Q: What does PBEsol give for Ta5WAs6 [Amm2]?
A: The formation energy from the elements is -0.43 eV atom⁻¹.

Q: What does HSE06 give for Na5InO4 [Pmmn]?
A: The formation energy from the elements is -1.41 eV atom⁻¹.